First-principles data

PBE predicts that a GaNiRuTi(110) slab [P4mm] (4.3 Å film) (remark: doubtful: it includes the strain energy of another functional's geometry) has an E_surf of 1.5 J/m².
MACE-MPA-0 (machine-learned potential) gives a Ru9Nb2Ta(0001) slab [P-3m1] (6.7 Å film) an E_surf of 2.3 J/m².